Simulation summary

| Formula | Symmetry | Case | Functional | Result | experiment |
|---|---|---|---|---|---|
| Mg2Cu | P6222 | - | DFT-r2SCAN | ΔHf -0.10 eV/atom | Mg2Cu (Fddd): formation enthalpy = -28.8 kJ/mol (298 K) |
| LiNiPO4·3H2O | P3 | compare: mixture | PBE against the same mixture | formation energy from competing phases (GGA-PBE) 34 meV/atom | - |
| Cu5Ni2O7 | P-1 | - | DFT-r2SCAN | ρ 6.67 g/cm³; cohesive energy of the solid 4.31 eV/atom | - |
| Ca2SiS4 | Fd-3m | - | DFT-HSE06 | computed band-gap energy 1.74 eV | - |
| post-perovskite NaOsO3 | - | - | DFT-r2SCAN | volume per atom 11.1 A^3/atom | - |
| Ba2Fe2O5 | C2/m | - | r2SCAN+U | ρ 5.62 g/cm³ | - |
| Fr2SeBr6 | Fm-3m | - | r2SCAN+rVV10 | ρ 5.29 g/cm³; ΔE vs. competing phases -93 meV/atom | - |
| SrPt2 | Fd-3m | - | DFT-r2SCAN | net spin moment 0.00 μ_B/atom | - |
| Ga4HfO8 | C2/m | - | DFT-HSE06 | ΔHf -2.32 eV/atom | - |
| Cs2CeI6 | Fm-3m | - | DFT-r2SCAN | computed direct band gap 0.93 eV | - |
| Na4AsI | P4/mmm | - | r2SCAN+rVV10 | ΔHf -0.82 eV/atom | - |
| VOF | Pca21 | - | DFT-PBE | ΔHf -2.54 eV/atom | - |